Computed values

crystal; symmetry; theory; result; observed
Fr3Br2Cl; P-3m1; r2SCAN+rVV10; "Cl quadrupolar coupling magnitude 0.464 MHz; Cl NQR frequency ν_NQR (highest line) 0.232 MHz"; -
RbBe2CrF8; R-3; r2SCAN+U; Cr magnetic moment 2.42 Bohr magnetons; -
Y2MgMnO6; C2/m; r2SCAN+U; "hydrostatic pressure coefficient of the energy gap 37.6 meV/GPa; computed hydrostatic deformation potential of the gap (dE_g/dlnV) -6.17 eV; computed volume deformation potential of the minimum direct band gap -5.60 eV; slope of ln(magnetic moment) vs. ln(volume) 0.38; bulk modulus under hydrostatic loading 164 GPa"; -
Rb2TaI2Br4; Fmmm; r2SCAN+rVV10 shifted to the HSE06 gap; "computed excess of the optical onset over the energy gap 0.43 eV; absorption threshold for vertical transitions at α = 10 μm⁻¹ 2.58 eV; 589 nm absorption coefficient due to k-conserving transitions 0.14 per μm; ideal solar conversion efficiency of a 0.5 micron thick PV cell without phonon-assisted absorption 6.6 %"; -
Hg3Bi4Sb2; P-1; r2SCAN+rVV10; bulk modulus 26 GPa; -
Ca(HSeO4)2·H2O; P2_1/c; r2SCAN with spin–orbit coupling; r2SCAN gap with SOC 4.48 eV; -
Nb6Mn5Ru; Immm; r²SCAN; "number of 4d electrons per niobium atom in filled states 4.2; occupied Nb 4d band center relative to the Fermi level -3.03 eV; number of 3d electrons per manganese atom in filled states 5.9; occupied Mn 3d band center relative to the Fermi level -2.07 eV; number of 4d electrons per ruthenium atom in filled states 7.2; occupied Ru 4d band center relative to the Fermi level -3.60 eV"; -
BaFeSi4O10; P4/ncc; r2SCAN+U; bulk modulus 89 GPa; bulk modulus 62 GPa (gillespite I (tetragonal), single crystal, isothermal, static compression)